Calculated properties

[r2SCAN] amorphous In-Sc-O (In:Sc = 5:1) (remark: a learned potential made the glass; not checked against measurements; this method's gaps are too narrow, to judge by measurements on In-Ga-Zn oxides; larger cells give narrower gaps): theoretical band gap counting localised tail states as part of the bands = 1.51 eV
[DD-PBE0] amorphous Ga-Zn-O (Ga:Zn = 1:2) (remark: a learned potential made the glass; larger cells give narrower gaps): theoretical band gap counting localised tail states as part of the bands = 3.98 eV